- W on Mo's site in a stack of monoclinic HfO2(010) between Mo(110) electrodes with 5.6 more O per nm², interface 1, first electrode layer from the oxide, 9 molybdenum and 2 oxygen neighbours, N = 9.4×10¹³ cm⁻²: PBEsol (remark: one site in one model) tungsten Bader charge 0.45 e
- cubic Al3GaP4 (space group P-43m, #215), tungsten interstitial defect (W_i), alloy with ordered site occupancies: r2SCAN Q_Bader(W), q = +3 0.73 e, Q_Bader(W), q = +2 0.49 e, Q_Bader(W), q = +1 0.19 e, Q_Bader(W), q = 0 -0.10 e